Simulation summary

As substituting for Si (site 1 of 3) in Mn11Si5 (Pm-3m) (1 in 10) was studied in PBEsol+DMFT, where its largest long-lived d-shell local moment in the paramagnetic state equals 2.434 μB and its maximum equal-time d-shell moment equals 2.848 μB.